1. BaEu2I6 (P-31m): HSE calculated least direct gap 3.46 eV, calculated band gap with spin-orbit coupling 3.13 eV
2. SnTa3Se6 (P63/mcm): r²SCAN mean Bader basin volume (Sn) 25.9 Å³, mean Bader basin volume (Ta) 14.5 Å³, mean Bader basin volume (Se) 28.0 Å³
3. Mg2Ir5PtB2 (P4/mbm): r²SCAN interband ε2 (0.5 eV) 54, interband ε2 (0.75 eV) 22, interband ε2 (1 eV) 21, interband ε2 (1.25 eV) 28, interband ε2 (1.5 eV) 25, interband ε2 (2 eV) 26
4. sodium vanadium jarosite (NaV3(SO4)2(OH)6): r2SCAN+U electron density of states mass 8.8 m_e, effective density of conduction states at 300 K 6.5e+20 per cm³, distance to the next conduction band of its spin 0.12 eV, distance to the conduction bottom of the other spin 1.34 eV, hole mass 8.2 m_e, hole density of states mass 9.6 m_e